Computed values

[LDA] rock-salt MnO (Fm-3m), (001) surface, 11.1 Å film (remark: not the ground state): work function φ = 2.83 eV